Task: estimate the rev-vdW-DF2 result for SiC in P-6m2 (uniaxial strain ∥ [11-20]: -1%).
Answer: lowest optical phonon at the zone centre (negative if imaginary) 62.77 cm⁻¹, mean lattice thermal conductivity at 300 K 59.56 W/(m K), lattice thermal conductivity across the c axis at 300 K 87.38 W/(m K), lattice thermal conductivity along the c axis at 300 K 3.917 W/(m K) and mean lattice thermal conductivity at 300 K with a single isotope of each element 60.59 W/(m K)
Experiment gives SiC (6H, P63mc) a thermal conductivity of 4.9 W/(cm K) (293 K, doping 1e17 cm-3) and a thermal conductivity of 4.9 W/(cm K) (single crystal, in the basal plane, 300 K, n-type, N impurity 1e17 per cm3, longitudinal heat flow). Experiment gives unstrained SiC (6H, P63mc) a thermal conductivity of 273 W/(m K) (single crystal, along c, 300 K, semi-insulating).